{"compound": "trigonal TeSe3", "space_group": "P3121", "method": "PBE+D3", "remark": "doubtful: it includes the strain energy of another functional's geometry", "ΔH_mix from the P3121 end members Te and Se [meV/atom]": 5.037}